Computed values

We ran PET-OMat corrected by r2SCAN, by classical dynamics on monoclinic praseodymium sesquioxide (Pr2O3) (space group C2/m) (temperature: 1600) and found that its average linear CTE (300–1600 K, MD with a DFT-corrected MLIP) is 12.0 ppm/K.